Calculated properties

When PbSb2S4 (R-3m) is calculated with rVV10, the formation energy per atom is -0.45 eV atom⁻¹.

We ran HSE06 hybrid DFT on LaPdZnGe2 (I-4m2) (remark: doubtful: it includes the strain energy of another functional's geometry) and found that its formation energy per atom is -0.84 eV atom⁻¹.

We ran AM05 on YGa2AlN4 (Pm) (remark: doubtful: it includes the strain energy of another functional's geometry) and found that its formation energy per atom is -1.02 eV atom⁻¹.

We ran PET-MAD-S 1.6 (machine-learned potential) on MgZnSSe (R3m) and found that its formation energy per atom is -1.26 eV atom⁻¹.

When Ni2PdCu3P6 (No. 148) is calculated with AM05, the formation energy per atom is -0.20 eV atom⁻¹.

When P2Se (No. 11) is calculated with BEEF-vdW, the formation energy per atom is 0.02 eV atom⁻¹.

We ran DFT (PBEsol) on HfZr2Pt3Ga3 (Amm2) and found that its formation energy per atom is -1.00 eV atom⁻¹.

When Sc2AsPS8 (No. 1) is calculated with DFT-LDA, the formation energy per atom is -1.01 eV atom⁻¹.

We ran r2SCAN meta-GGA on double perovskite Ba2LuNbO6 and found that its formation energy per atom is -3.41 eV atom⁻¹.

We ran DFT (PBEsol) on Mg3Hf3Ir3InGa2 (No. 44) and found that its formation energy per atom is -0.51 eV atom⁻¹.

When Sc8Si5C (I-4) is calculated with r2SCAN meta-GGA, the formation energy per atom is -0.70 eV atom⁻¹.

When Pt3Ag (No. 187) is calculated with TM, the formation energy per atom is 0.02 eV atom⁻¹.